First-principles data

crystal  symmetry  functional  result
K3In2Sb3  Cmcm  r²SCAN+rVV10  average Bader volume of K 23.2 Å^3; average Bader volume of In 28.2 Å^3; average Bader volume of Sb 48.5 Å^3
PbTiF<sub>5</sub>  C2/c, No. 15  r²SCAN+U  electron effective mass along [001] 13 mₑ
EuSn<sub>2</sub>Br<sub>6</sub>  R-3m, No. 166  HSE06  calculated minimum direct energy gap 1.59 eV
CaNi<sub>6</sub>In<sub>6</sub>  Immm, No. 71  r²SCAN  magnetization 0.032 T; Fermi-level spin polarization 17 %